Computed values

With HSE06 on r²SCAN geometries, we obtain for an In atom (neighbours O at 2.13, 2.16, 2.17, 2.23, 2.26 and 2.36 Å; nearest metal Zn at 3.14 Å; 3.94 Å from the defect) at an O vacancy (charge +1; the missing O was bonded to 2 Ga and 1 Zn; nearest metals Ga at 1.7 Å, Ga at 1.8 Å, Zn at 2.0 Å, In at 3.7 Å and Zn at 3.8 Å) in amorphous-phase InGaZnO4 (remark: not checked against measurements; a learned potential made the glass; this method's Ga and In couplings were 30 to 70% too small in two measured radicals; the isotropic part lacks core polarization; this form is never the stable one in HSE06) a ¹¹⁵In hyperfine tensor average (A_xx + A_yy + A_zz)/3 of 260 MHz, a ¹¹⁵In A-tensor principal value (smallest by absolute value) of 250 MHz, a ¹¹⁵In hyperfine coupling tensor principal component (intermediate in magnitude) of 251 MHz and a strongest principal hyperfine coupling to the indium-115 nucleus of 277 MHz.